Calculated properties

LaScNiS3 [P21/m], Se dopant on a S site (4-fold site), substituted fraction x = 1/12 by PBEsol+DMFT -> largest lasting moment of a d shell in the paramagnet 0.147 μB, largest instantaneous moment of a d shell 0.983 μB
RuO2 [C2/m], (100) surface, 6.9 Å film by PBEsol+DMFT -> largest lasting moment of a d shell in the paramagnet 0.629 μB, largest instantaneous moment of a d shell 1.745 μB, mass enhancement of the quasiparticles 1.566